DFT results

When the gas-phase reaction Al(CH3)2F → Al(CH2)F + CH4 is calculated with transition-state theory on r2SCAN-D4//PBE0-D3(BJ) with Lindemann falloff (remark: the same calculation in ωB97M-V missed its lab check on main-group rates), the log10 of the rate constant in s⁻¹ at 300 °C in 100 Pa of N₂ is -16.5.
We ran RPBE + harmonic transition-state theory on rescaled rev-vdW-DF2 geometries and vibrations on O penetration into Cu(100) (starting at the energetically preferred surface site and ending at the preferred site in the first 2.15 Å below the surface, 1.7 O atoms/nm²) and found that its log10 k (k in s⁻¹) at 200 °C is -12.3, its log10 k (k in s⁻¹) at 300 °C is -7.9 and its log10 k (k in s⁻¹) at 400 °C is -4.9.